Calculated properties

r2SCAN on HSE06 geometries run on α-quartz SiO2 (space group P3221), Hg on Si's site, charge +1, spin 3/2, about C1 symmetry, nucleus: Si with 4 O at 1.60 to 1.67 Å, 1.67 Å from the atom with the most spin (remark: a lower, rearranged state exists; the ground state is unsure; the isotropic part lacks core polarization) finished: isotropic ²⁹Si hyperfine coupling a = 11.3 MHz, axial ²⁹Si hyperfine coupling b (A∥ = a + 2b) = -0.30 MHz
HSE06 run on hafnon (hafnium silicate), defect pair of nitrogen incorporated on the oxygen sublattice and nitrogen incorporated on the oxygen sublattice, charge +1, spin 1/2, about C1 symmetry, nucleus: Si with 3 O at 1.60 to 1.61 Å and 1 N at 1.78 Å, 1.78 Å from the atom with the most spin (remark: a lower, rearranged state exists; the isotropic part lacks core polarization) finished: isotropic ²⁹Si hyperfine coupling a = 22.0 MHz, axial ²⁹Si hyperfine coupling b (A∥ = a + 2b) = -0.69 MHz
DD-PBE0 on HSE06 geometries run on sinoite (disilicon dinitride oxide), defect pair of phosphorus incorporated on the silicon sublattice and fluorine incorporated on the oxygen sublattice, charge +1, spin 1/2, about C1 symmetry, nucleus: Si with 1 O at 1.61 Å and 3 N at 1.71 to 1.76 Å, 3.07 Å from the atom with the most spin (remark: the isotropic part lacks core polarization) finished: isotropic ²⁹Si hyperfine coupling a = -9.88 MHz, axial ²⁹Si hyperfine coupling b (A∥ = a + 2b) = -1.22 MHz
r2SCAN on HSE06 geometries run on diamond cubic silicon (space group Fd-3m), defect pair of the lithium interstitial and a substitutional platinum impurity, charge 0, spin 1/2, about C1 symmetry, nucleus: Si with 1 Pt at 2.35 Å, 3 Si at 2.35 to 2.39 Å and 1 Li at 2.66 Å, 2.35 Å from the atom with the most spin (remark: the ground state is unsure; the isotropic part lacks core polarization) finished: isotropic ²⁹Si hyperfine coupling a = -69.1 MHz, axial ²⁹Si hyperfine coupling b (A∥ = a + 2b) = -14.7 MHz
DD-PBE0 on HSE06 geometries run on 4H-silicon carbide, defect pair of vanadium incorporated on the silicon sublattice and antisite carbon on the silicon sublattice, 4H polytype, charge 0, spin 1/2, on the quasi-cubic site of Si and the quasi-cubic site of Si, about C1 symmetry, nucleus: Si with 4 C at 1.87 to 1.89 Å, 3.15 Å from the atom with the most spin (remark: the isotropic part lacks core polarization) finished: isotropic ²⁹Si hyperfine coupling a = -25.6 MHz, axial ²⁹Si hyperfine coupling b (A∥ = a + 2b) = -1.93 MHz
HSE06 run on zinc-blende SiGe (space group F-43m), Co on Si's site, an ordered alloy, charge 0, spin 1/2, about C3v symmetry, nucleus: Si with 4 Ge at 2.39 to 2.40 Å, 3.92 Å from the atom with the most spin, mean of 3 alike (remark: may be spin-contaminated; the isotropic part lacks core polarization) finished: isotropic ²⁹Si hyperfine coupling a = -8.36 MHz, axial ²⁹Si hyperfine coupling b (A∥ = a + 2b) = 0.63 MHz
HSE06 run on β-Ga2O3 (space group C2/m), Mg on Ga's site next to Si on Ga's site, charge +1, spin 1/2, on the Ga site with 4 O at a mean 1.84 Å and the Ga site with 6 O at a mean 2.00 Å, about C1 symmetry, nucleus: Si with 4 O at 1.64 to 1.66 Å, part of the defect, 4.48 Å from the atom with the most spin (remark: the isotropic part lacks core polarization) finished: isotropic ²⁹Si hyperfine coupling a = 0.04 MHz, axial ²⁹Si hyperfine coupling b (A∥ = a + 2b) = -0.22 MHz
r2SCAN on HSE06 geometries run on m-hafnium oxide, defect pair of titanium incorporated on the hafnium sublattice and silicon incorporated on the hafnium sublattice, charge -1, spin 1/2, about C1 symmetry, nucleus: Si with 4 O at 1.65 to 1.73 Å and 1 Ti at 2.83 Å, part of the defect, 2.83 Å from the atom with the most spin (remark: the isotropic part lacks core polarization) finished: isotropic ²⁹Si hyperfine coupling a = -9.82 MHz, axial ²⁹Si hyperfine coupling b (A∥ = a + 2b) = -0.57 MHz
HSE06 run on β-silicon nitride, defect pair of antisite silicon on the nitrogen sublattice and magnesium incorporated on the silicon sublattice, charge 0, spin 1/2, on the N site with 3 Si at a mean 1.73 Å, about Cs symmetry, nucleus: Si with 3 N at 1.74 to 1.77 Å and 1 Mg at 2.45 Å, 3.11 Å from the atom with the most spin (remark: the isotropic part lacks core polarization) finished: isotropic ²⁹Si hyperfine coupling a = -546 MHz, axial ²⁹Si hyperfine coupling b (A∥ = a + 2b) = -34.7 MHz
DD-PBE0 on HSE06 geometries run on rutile germanium dioxide, defect pair of silicon incorporated on the germanium sublattice and nitrogen incorporated on the oxygen sublattice, charge 0, spin 1/2, about C2v symmetry, nucleus: Si with 5 O at 1.80 to 1.81 Å and 1 N at 1.89 Å, part of the defect, 1.89 Å from the atom with the most spin (remark: the isotropic part lacks core polarization) finished: isotropic ²⁹Si hyperfine coupling a = 27.6 MHz, axial ²⁹Si hyperfine coupling b (A∥ = a + 2b) = -0.05 MHz
PBEsol on HSE06 geometries run on HfZrO4 (space group Pc), Si on Hf's site next to Si on Hf's site, polar orthorhombic phase, Hf and Zr in alternate (001) planes, charge +1, spin 1/2, about C1 symmetry, nucleus: Si with 4 O at 1.64 to 1.67 Å, part of the defect, 2.88 Å from the atom with the most spin (remark: a lower, rearranged state exists; the isotropic part lacks core polarization) finished: isotropic ²⁹Si hyperfine coupling a = 3.43 MHz, axial ²⁹Si hyperfine coupling b (A∥ = a + 2b) = -0.37 MHz